Calculations on cadmium substituting for indium (CdIn) in trigonal Y₆RuIn₂ in P31m, No. 157 (1-in-6 replacement) with DFT (r2SCAN) yield a substitution energy of 0.74 eV. Calculations on rhombohedral Sr₂CaAsPO₈ in R3m, No. 160 with DFT (r2SCAN) yield an atomic volume of 13.1 Å3/atom. Calculations on a (100)-oriented orthorhombic WCrB surface in Pnma, No. 62 (8.8 Å thick) with r2SCAN+rVV10 yield a DOS within ~0.2 eV of E_F of 0.643 states/eV per atom. With r2SCAN+rVV10, we obtain for a neutral cobalt-on-nickel antisite defect (CoNi) in tetragonal ScCo₂NiC in P4/mmm, No. 123 (30-atom supercell, referenced to the pure elements) a defect formation energy of 0.16 eV. With hybrid DFT (HSE06), we obtain for a (110)-oriented cubic TaNbMoMn surface in F4̄3m, No. 216 (11.0 Å thick) (remark: doubtful: it includes the strain energy of another functional's geometry) a surface energy γ of 1.69 J/m^2. Calculations on a (110)-oriented tetragonal TiRu₂Al surface in P4/mmm, No. 123 (6.4 Å thick) with DFT (r2SCAN) yield a DOS within ~0.2 eV of E_F of 0.803 states/eV per atom. Calculations on a (010)-oriented orthorhombic LiSrAs surface in Pnma, No. 62 (4.5 Å thick) with GW (G0W0 from r2SCAN) yield a theoretical direct band gap of 1.634 eV. Calculations on orthorhombic ordered In₀.₂₅Ga₀.₇₅As in Amm2, No. 38 with DFT (r2SCAN) yield a heat of formation of -0.34 eV per atom. With hybrid DFT (HSE06), we obtain for monoclinic Au₄Ag₅In in C2/m, No. 12 (remark: doubtful) a DOS within ~0.2 eV of E_F of 0.208 states/eV per atom. Calculations on a neutral lanthanum-on-iridium antisite defect (LaIr) in trigonal SrLaIr in P3m1, No. 156 (27-atom supercell, referenced to the pure elements) with DFT-PBEsol yield a defect formation energy of 1.77 eV. Calculations on a (101̄0)-oriented rhombohedral Mg₂Ga surface in R32, No. 155 (7.7 Å thick) with AM05 yield an electron work function of 3.01 eV. With DFT (r2SCAN), we obtain for As substituting for Bi (site 2 of 2) in SrBiO3 in C2/c (1 in 8) a unit-cell edge length a of 10.23 Å, a lattice parameter b of 5.972 Å, a lattice parameter c of 10.47 Å, an average of the 6 shortest interatomic distances from the doping site of 1.876 Å and a per-atom volume change ΔV/V_0 of -3.229 %. Calculations on Al3BAs2P2 in Cm with DFT (r2SCAN) yield an atomic volume of 19.3 Å3/atom. Calculations on monoclinic Sr₂Ga₂Ge in C2/m, No. 12 with optPBE-vdW yield a DOS within ~0.2 eV of E_F of 0.376 states/eV per atom. Calculations on a neutral indium-site vacancy (VIn) in orthorhombic MgInGaO₄ in Imma, No. 74 (28 atoms/cell) with PBEsol+D3 yield a cell spin magnetic moment of 3 Bohr magnetons and a largest atomic spin magnetic moment of 0.615 Bohr magnetons. Calculations on a (010)-oriented monoclinic Ca₃Ni₂Ga₃ surface in C2/m, No. 12 (8.2 Å thick) with HSEsol yield a DOS within ~0.2 eV of E_F of 0.358 states/eV per atom. With HSE06@PBE, we obtain for a (100)-oriented matlockite-type BaFI surface (6.9 Å thick) an EA of 1.37 eV. With r2SCAN+SOC, we obtain for a (110)-oriented monoclinic Ta₅Pt surface in C2/m, No. 12 (9.5 Å thick) a DOS within ~0.2 eV of E_F of 0.757 states/eV per atom. With DFT-PBEsol, we obtain for the (001) surface of orthorhombic LaYO3 in Pnma (5.8 Å film) a theoretical direct band gap of 3.254 eV. Calculations on a (111)-oriented cubic Zr₃Sn surface in Pm3̄m, No. 221 (15.3 Å thick) with hybrid DFT (HSE06) yield a DOS within ~0.2 eV of E_F of 0.798 states/eV per atom. With hybrid DFT (HSE06), we obtain for In substituting for Pd (11-fold site) in Ca2Pd6Ga in C2/m (1 in 24) a DOS within ~0.4 eV of E_F of 0.253 states/eV per atom. With hybrid DFT (HSE06), we obtain for a (100)-oriented tetragonal SrCo₂PAs surface in I4mm, No. 107 (5.7 Å thick) a theoretical electronic band gap of 0.00 eV. Calculations on orthorhombic AlCoNiAg in Pmmm, No. 47 with DFT-PBEsol yield a unit-cell edge length a of 3.416 Å, a lattice parameter b of 3.804 Å, a lattice parameter c of 3.862 Å, a crystallographic density D_x of 8.354 g/cm3, a mean nearest-neighbour distance of 2.556 Å and an average distance d_avg from Ag to the 12 nearest atoms of 2.615 Å. With r2SCAN+SOC, we obtain for a neutral aluminum-on-iridium antisite defect (AlIr) in rhombohedral RuIrNi₂Al₄ in R3̄m, No. 166 (32 atoms/cell) a DOS within ~0.4 eV of E_F of 0.446 states/eV per atom.